Computed values

DFT (r2SCAN) run on Ba2 Ca1 O8 P2 (space group C2/m, monoclinic) finished: P–O nearest-neighbor distance = 1.54 Å, Ca–O nearest-neighbor distance = 2.24 Å, Ba–O nearest-neighbor distance = 2.75 Å
DFT (r2SCAN) run on B1 Ba1 F2 In1 O3 (space group P6_3/m, hexagonal) finished: B–O nearest-neighbor distance = 1.37 Å, In–O nearest-neighbor distance = 2.08 Å, In–F nearest-neighbor distance = 2.11 Å, Ba–F nearest-neighbor distance = 2.92 Å